DFT results

Calculations on RbCdInCl6 (P312) with HSE06+BSE yield an E$_{B}$ of the lowest-lying direct exciton of 1.352 eV, a photon energy of the first optically allowed exciton resonance of 4.029 eV and a n$_{BSE}$(589 nm) of 1.840. Calculations on YRhTe (F-43m) with OFR2 yield a volume of 22.4 Å^3/atom. With r2SCAN, we obtain for tetragonal NbNi$_{2}$ (I4/mmm) a ΔE$_{f}$ of -0.24 eV/atom. With CHGNet 0.3.0 (machine-learned potential), we obtain for rhombohedral Ca$_{2}$LaNbO$_{6}$ (R3) (P = 8 GPa) a volume of 13.8 Å^3/atom.